Calculated properties

CO adlayer on Si-terminated NbSi2(10-12), 1.53 nm² cell / rev-vdW-DF2 (remark: not checked against measurements; the surface itself rearranges; at best metastable in rev-vdW-DF2; a forced packing, past saturation) / mean adsorption energy per adsorbate (negative if bound) (13.7 per nm²): -0.60 eV
adsorbed AlCl on the Al/Rh-terminated (110) surface of RhAl, 1.01 nm² cell / r²SCAN+rVV10//rev-vdW-DF2 (remark: not checked against measurements; the surface itself rearranges) / mean adsorption energy per adsorbate (negative if bound) (9.9 per nm²): -3.08 eV / mean adsorption energy per adsorbate (negative if bound) (10.9 per nm²): -2.79 eV